Simulation summary

rutile GeO2 (P42/mnm), Cr on Ge's site, charge 0, spin 1, about D2h symmetry, nucleus: Cr with 6 O at 1.89 to 1.90 Å, part of the defect and with the most spin; r2SCAN on HSE06 geometries (remark: transition-metal guests' couplings missed their lab check; the orbital term is left out, and may be large; in a test radical the isotropic part was over 25% off the all-electron value); ⁵³Cr dipolar hyperfine coupling A$_{dip}$ (A∥ = A$_{iso}$ + 2A_dip) -8.66 MHz